amorphous indium zinc oxide with an atomic In:Zn ratio of 2:1, O atom (bonded to 3 In; to 4 In without the defect; 2.43 Å from the defect) at an O vacancy holding one H (charge +1; as H on metal; the missing O was bonded to 4 In; nearest metals In at 2.1 Å, In at 2.2 Å, In at 2.4 Å, In at 2.8 Å and Zn at 3.7 Å) by LAK on r²SCAN geometries (remark: such values missed their lab check; a learned potential made the glass; the structure isn't a minimum in HSE06) -> C_Q (e²qQ/h) of ¹⁷O 4.68 MHz
O₃/diamond(111) with 1 ML of H atop the surface C atoms, molecularly adsorbed at 1.14 per nm² by r²SCAN+rVV10 (remark: the gap nearly closes, so it's sensitive to the cell and method) -> shortest nonbonded O···H distance between adsorbate O and surface H 2.33 Å, maximum change in O–O bond length upon adsorption 0.038 Å